Simulation summary

HSE06-D3(BJ)//r2SCAN+rVV10 gives the reaction O-H* + Hf(OtBu)4 → O-Hf(OtBu)3* + tBuOH (Hf(OtBu)4 = tetrakis(tert-butoxo)hafnium) at a full inhibitor layer of butylphosphonic acid (bound by BuPO3H2 + OH* → PC4H10O3* + H2O; 3.4 per nm²), less one molecule per cell, on amorphous SiO₂ with 4.1 OH/nm² (1.45 nm² surface unit cell) (remark: not checked against measurements; from a constrained structure, not a true saddle; one patch of a glass that a learned potential made; the slab has a lower form) an ETS relative to the separated reactants of 0.92 eV and a ΔE‡ (from the adsorbed state) of 1.99 eV.
r2SCAN+rVV10 predicts that the reaction Ru(tmm)(CO)3 → Ru(tmm)(CO)2* + CO* (Ru(tmm)(CO)3 = tricarbonyl(trimethylenemethane)ruthenium) at a full inhibitor layer of butylamine (bound by BuNH2 → C4H10N* + ½ H2; 2.5 per nm²), less one molecule per cell, on Ru (0001), bare (1.57 nm² surface unit cell) (remark: not checked against measurements) has an ETS relative to the separated reactants of -3.88 eV, a ΔE‡ (from the adsorbed state) of 0.11 eV, a transition-state destabilization by the inhibitor (positive if raised), inhibited minus uninhibited surface at their respective best sites of 0.06 eV and a reaction energy from the separated reactants to the adsorbed products of -4.12 eV.
rev-vdW-DF2//r2SCAN+rVV10 gives the reaction [C2F3O2]* + Ru(tmm)(CO)3 → [C2F3O2]Ru(tmm)(CO)2* + CO (Ru(tmm)(CO)3 = tricarbonyl(trimethylenemethane)ruthenium) at a full inhibitor layer of CF3COOH (bound by CF3COOH + NH2* → C2O2F3* + NH3; 3.4 per nm²) on amorphous Si₃N₄ film surface with NH₂ and NH site densities of 4.3 and 4.3 nm⁻², respectively (1.16 nm² surface unit cell) (remark: not checked against measurements; an unconfirmed saddle; its edge-sharing tetrahedra may be unusually reactive; one patch of a glass that a learned potential made; the slab has a lower form) an ETS relative to the separated reactants of 1.38 eV and a ΔE‡ (from the adsorbed state) of 1.79 eV.
optB88-vdW//r2SCAN+rVV10 predicts that the reaction C6H13S* + H2 → HexSH + H* at a full inhibitor layer of hexanethiol (bound by HexSH + OH* → C6H13S* + H2O; 4.5 per nm²) on amorphous Al₂O₃ with 7.2 OH/nm² (1.11 nm² surface unit cell) (remark: r2SCAN+rVV10 missed its lab check on layers' densities and losses; one patch of a glass that a learned potential made; the slab has a lower form) has an ETS relative to the separated reactants of 1.78 eV and a ΔE_rxn (separated reactants → separated products) of 1.58 eV.
r2SCAN+rVV10 gives the reaction O-H* + HfCp2Me2 → O-Hf(C5H5)2Me* + CH4 (HfCp2Me2 = bis(cyclopentadienyl)dimethylhafnium) at a full inhibitor layer of butanethiol (bound by BuSH + OH* → C4H9S* + H2O; 3.3 per nm²), less one molecule per cell, on amorphous HfO2 with 6.7 OH per nm² (1.19 nm² cell) (remark: not checked against measurements; one patch of a glass that a learned potential made; the top may be a constrained point on the way into the layer) an ETS relative to the separated reactants of -0.39 eV and a transition-state destabilization by the inhibitor (positive if raised), inhibited minus uninhibited surface at their respective best sites of 0.05 eV.
r2SCAN+rVV10 gives the reaction HfCp(NMe2)3 → C11H22HfN3* + H* (by C-H scission; HfCp(NMe2)3 = (cyclopentadienyl)tris(dimethylamido)hafnium) at a full inhibitor layer of octylphosphonic acid (bound by OctPO3H2 → PC8H18O3* + ½ H2; 5.4 per nm²), less one molecule per cell, on W (110), bare (1.48 nm² surface unit cell) (remark: not checked against measurements; a surface atom is drawn up, over an unknown barrier; from a constrained structure, not a true saddle; the reference layer relaxed to a lower form) an ETS relative to the separated reactants of 7.95 eV, a ΔE‡ (from the adsorbed state) of 8.63 eV and a transition-state destabilization by the inhibitor (positive if raised), inhibited minus uninhibited surface at their respective best sites of 11.16 eV.
optB88-vdW//r2SCAN+rVV10 gives the reaction Ru(tmm)(CO)3 → Ru(tmm)(CO)2* + CO* (Ru(tmm)(CO)3 = tricarbonyl(trimethylenemethane)ruthenium) at a full inhibitor layer of ethanethiol (bound by EtSH → C2H5S* + ½ H2; 5.0 per nm²), less one molecule per cell, on TiN(100) (clean surface) (1.78 nm² surface unit cell) (remark: not checked against measurements; a higher saddle may lie on the way; from a constrained structure, not a true saddle) an ETS relative to the separated reactants of 1.14 eV, a ΔE‡ (from the adsorbed state) of 2.30 eV and a transition-state destabilization by the inhibitor (positive if raised), inhibited minus uninhibited surface at their respective best sites of 1.72 eV.
r2SCAN+rVV10 gives the reaction Mo(PhEt)2 → Mo(PhEt)* + PhEt* (Mo(PhEt)2 = bis(ethylbenzene)molybdenum) at a full inhibitor layer of aniline (bound by aniline → C6H6N* + ½ H2; 2.6 per nm²) on Mo (110), bare (1.54 nm² surface unit cell) (remark: not checked against measurements; a structure isn't fully relaxed; from a constrained structure, not a true saddle; its electronic state is in doubt; the inhibitors move aside, over an unknown barrier) an ETS relative to the separated reactants of 5.63 eV and a transition-state destabilization by the inhibitor (positive if raised), inhibited minus uninhibited surface at their respective best sites of 8.89 eV.
rev-vdW-DF2//r2SCAN+rVV10 predicts that the reaction [CH3S]* + Hf(NMe2)4 → NMe2* + [CH3S]Hf(NMe2)3 (Hf(NMe2)4 = tetrakis(dimethylamido)hafnium) at a full inhibitor layer of methanethiol (bound by MeSH → CH3S* + ½ H2; 6.1 per nm²) on Cu (111), bare (1.48 nm² surface unit cell) (remark: not checked against measurements; a lower path may exist; an unconfirmed saddle) has an ETS relative to the separated reactants of 1.80 eV and a ΔE‡ (from the adsorbed state) of 2.39 eV.